HSE06+D3 predicts that W₇Se₂S₂₈ (P1) has a net spin moment of 0.00 μB/atom.
r2SCAN+rVV10 predicts that W₃Te₂Se₄ (Cmcm) has a shear elastic modulus of 34 GPa and an elastic modulus of 81 GPa.
r²SCAN gives Ta₉Sn₂C₆ (Cm) (NSP calculation) a density ρ of 13.11 g/cm^3, an E_coh of 7.77 eV/atom and a total density of states (TDOS) at EF of 0.38 per eV per atom.
r²SCAN gives the (10-1) surface of phosphorus(V) oxide (P₂O₅) (C2/c) a surface energy σ of 0.58 J/m².